Computed values

YOI (yttrium oxyiodide) (No. 129), (001)-oriented surface
functional: r2SCAN+rVV10
semi-local DFT ionization potential (IP): 6.48 eV
electron affinity (semilocal DFT): 2.67 eV

Lu₃O₃SCl (No. 166)
functional: HSE06
theoretical bandgap: 4.35 eV

Ba₂ScGaO₅ (No. 74)
functional: r²SCAN
formation energy from the elements: -3.03 eV/atom

4H-SiC, doped with 10^20.7 cm⁻³ Al and 10^19.8 cm⁻³ Ge, grown at 2075 °C with anion share 0.9
functional: VASP (PBEsol with hybrid band edges)
remark: in holes, at the solubility limit
log10 of the doping limit per cubic centimeter: 17.83